Calculated properties

PET-OMAD-S+D3(BJ) (machine-learned potential) gives Ga2Te5 (space group C2/m) a cell volume per atom of 28.1 A^3/atom.

LDA predicts that the (001) CsAuSe2S surface (space group C2/c) (film thickness 3.5 Å) has an electron affinity (EA) of 3.04 eV.

r2SCAN predicts that W-site Cu in WO3 (space group Pm-3m) (Cu doping level: 6.25%) has a length of lattice vector a of 3.799 angstrom, an average distance from the impurity site to the 6 nearest atoms of 1.905 angstrom and a lattice volume change on a per-atom basis of 0.176 %.

MACE-MPA-0 (machine-learned potential) gives Np2TaRh9 (space group P-3m1) a v_t (polycrystal) of 2.457 km/s and a Θ_D (elastic) of 326.9 K.

HSE06 predicts that the (10-11) Ca3N2 surface (space group P-3m1) (film thickness 14.8 Å) has a computed E_g^dir of 1.744 eV. Measurements on bulk Ca3N2 (α, anti-bixbyite, Ia-3) find a band gap of 1.55 eV.

r²SCAN+rVV10 predicts that NaFeP (space group P4/nmm) (remark: doubtful: it includes the strain energy of another functional's geometry) has a formation energy of -0.40 eV atom⁻¹.

PET-OMat-S (machine-learned potential) gives Ru-site Mn in Zr3RuRh2 (space group P4/mmm) (1 out of 4) a ΔE_sub of 0.76 eV.

MS0 predicts that a neutral vacancy on the Cd sublattice (next to 6 O) in Cd5B3O9F (space group Cm) (cell size N_atoms = 36) has a M_tot per cell of 2 μB and a largest on-site spin moment of 0.220 μB.

evGW0@r²SCAN gives Sr3ScRhO6 (space group R-3c) a computed max. energy gap near E_F of 4.469 eV and a computed energy gap between occupied and unoccupied states of 4.469 eV.

PET-OMAD-S (machine-learned potential) predicts that Sn6Te4Se (space group C2) has a G_Hill of 13.31 GPa, a VRH Young's modulus of 35.45 GPa, a largest normal-mode wavenumber at the simulation cell's Brillouin-zone center of 135.0 1/cm, a ν_H of 0.332, a polycrystalline longitudinal sound velocity of 2.813 km/s and a v_t (polycrystal) of 1.412 km/s.

SevenNet-0 (machine-learned potential) predicts that NaAg2TlSe2 (space group P-3m1) has an elastic stiffness coefficient c44 of 6.94 GPa, a ν_H of 0.395, a polycrystalline longitudinal sound velocity of 2.386 km/s, a v_t (polycrystal) of 0.994 km/s and a Θ_D (elastic) of 113.5 K.

PBEsol predicts that the neutral O interstitial in TlCdAsBr6 (space group P312) (cell size N_atoms = 27) has a maximum displacement of a host atom from its unrelaxed position of 1.454 angstrom.